First-principles data

hybrid DFT (HSE06) gives Sc2ZrNiCu2Ga3 (Imm2) (remark: doubtful: it includes the strain energy of another functional's geometry) an E<sub>f</sub> of -0.59 eV atom⁻¹. DFT (r2SCAN) gives ZnGaAlSe2TeS (P1) (remark: doubtful: it includes the strain energy of another functional's geometry) an E<sub>f</sub> of -0.80 eV atom⁻¹. DFT (PBEsol) predicts that the Y-Zr-Pt compound YZrPt<sub>6</sub> (P4/mmm, tetragonal) has an E<sub>f</sub> of -1.05 eV atom⁻¹. DFT (r2SCAN) gives the Pd-Cu-In compound Pd<sub>4</sub>CuIn<sub>5</sub> (P3m1, trigonal) an E<sub>f</sub> of -0.27 eV atom⁻¹. DFT (PBEsol) gives Mg<sub>2</sub>Hg<sub>2</sub>STe<sub>3</sub> (P3m1, trigonal) an E<sub>f</sub> of -0.50 eV atom⁻¹. DFT (r2SCAN) predicts that BeCdZn<sub>2</sub>TeSe<sub>3</sub> (Pm, monoclinic) has an E<sub>f</sub> of -0.70 eV atom⁻¹. DFT (r2SCAN) predicts that K2TeO2F4 (I4/m) has an E<sub>f</sub> of -2.27 eV atom⁻¹. DFT (PBEsol) gives Ag<sub>6</sub>GeSO<sub>8</sub> (I4<sub>1</sub>/amd, tetragonal) (remark: doubtful: it includes the strain energy of another functional's geometry) an E<sub>f</sub> of -0.75 eV atom⁻¹. hybrid DFT (HSE06) predicts that the Ta-Mo compound TaMo<sub>2</sub> (Fd-3m, cubic) (remark: doubtful: it includes the strain energy of another functional's geometry) has an E<sub>f</sub> of 0.04 eV atom⁻¹. DFT (PBEsol) gives Al4Zr3C6 (R-3m) an E<sub>f</sub> of -0.49 eV atom⁻¹. AM05 predicts that the Nb-Fe-Ir compound Nb<sub>2</sub>FeIr<sub>3</sub> (Cmmm, orthorhombic) (remark: doubtful: it includes the strain energy of another functional's geometry) has an E<sub>f</sub> of -0.43 eV atom⁻¹. BEEF-vdW gives iridium tin telluride (IrSnTe<sub>4</sub>) (P2/m, monoclinic) an E<sub>f</sub> of -0.20 eV atom⁻¹.